According to harmonic transition-state theory on rev-vdW-DF2, the elementary step Ni(CH$_2$CHCH$_2$)$_2$(ads) → Ni(CH$_2$CHCH$_2$)(CH$_2$CCH$_2$)(ads) + H(ads) on SiCl-precovered (8.6 nm⁻²) δ-Ni$_2$Si(100) with Ni termination, indexed in the b < a < c setting (slab cell with a surface area of 1.05 nm²) (remark: this method missed its lab check on clean surfaces' barriers; the layer has a lower arrangement that the search missed; the surface itself rearranges; the layer rearranges into a higher form than its reference, and a lower one may exist; the barrier may be too low, as DFT didn't follow the whole path) has a log10 of the forward rate constant in s⁻¹ (200 °C) of -37.4, a log10 of the forward rate constant in s⁻¹ (300 °C) of -29.0, a log10 of the forward rate constant in s⁻¹ (400 °C) of -23.1 and a log10 of the reaction probability per collision from the gas (300 °C, if the layer doesn't block it) of -41.8. According to TASK, a W vacancy near the amorphous HfO$_2$/monolayer WSe$_2$ interface (3.2 Å inside the 1L-WSe$_2$ from interface 2, site with 6 bonds to Se) (remark: one site in one model; the carrier is trapped on other atoms nearby; a broken-symmetry spin state; the same calculation in HSE06 missed its lab check) has an effective correlation energy U (charge -1) of 0.51 eV. According to HSE06 (partly with r2SCAN force constants) + T-matrix and Boltzmann transport, C$_{Al}$ in alpha-Al$_2$O$_3$ (1E20 defects/cc, defect charge -1, free-carrier scattering off) (remark: the same calculation in r2SCAN missed its lab check on dopants that give free carriers; the defect's scattering is probably a little low) has a mean phonon-defect scattering rate (2 THz) of 1.0 ns⁻¹, a mean phonon-defect scattering rate (3 THz) of 5.6 ns⁻¹, a mean phonon-defect scattering rate (4 THz) of 22 ns⁻¹, a mean phonon-defect scattering rate (6 THz) of 200 ns⁻¹, a mean phonon-defect scattering rate (8 THz) of 170 ns⁻¹ and a mean phonon-defect scattering rate (12 THz) of 200 ns⁻¹. According to PBEsol, the band of the Mo-F stretch of F bonded to Mo and Rh (the higher in wavenumber of 2 such; one mode per cell) at the reacting site after the step MoF6 → MoF5* + F* on pristine Rh(111) (1.0 nm² per periodic cell) (remark: such values missed their lab check in r2SCAN+rVV10; the product may have lower forms) has a harmonic wavenumber of 541 cm-1. At the PBEsol at r2SCAN's lattice level, the Hf$_{Al}$–H$_{i}$ complex in 2H-AlN (charge -1, C1 symmetry, local vibrational mode: the 2nd highest of 3) shows a harmonic wavenumber of 1459 cm-1. At the RPBE//rev-vdW-DF2 level, the reaction N2H4* → NH2NH* + H* on Mo(321) precovered with 10.8 F per nm² (1.11 nm² cell) (remark: any barrier to entering the layer is left out) shows an energy of the transition state relative to the gas-phase reactant of 0.61 eV. According to r2SCAN ΔSCF on r2SCAN+rVV10 geometries, a surface Hf atom (bonded to 6 O, and to C of the adsorbate; 0.7 Å below the adsorbate-free surface's top heavy atom) beside the adsorbed product of the step GaEt3 → GaEt2* + Et* on clean ($\bar{1}$11) face of HfO$_2$ in the monoclinic phase (adsorbed at a surface density of 0.76 × 10¹⁴ per cm²) (remark: its lab check passed, but had no case like this; the product may have lower forms; less sure for a transition metal in a compound) has a core-level Hf 4f7/2 binding-energy shift (relative to the substrate's own line) of -0.48 eV, an initial-state part of the Hf 4f7/2 shift (relative to the substrate's own line) of -0.51 eV and a final-state (screening) part of the Hf 4f7/2 shift (relative to the substrate's own line) of 0.03 eV. According to DD-r2SCAN, Cl on Se's site in zinc-blende ZnSe [F-43m] (in its lowest form at each charge) (remark: not checked against measurements) has an isotropic principal value of the elastic dipole (positive if it expands the crystal) (charge +1, Fermi level at the valence band top) of 2.1 eV.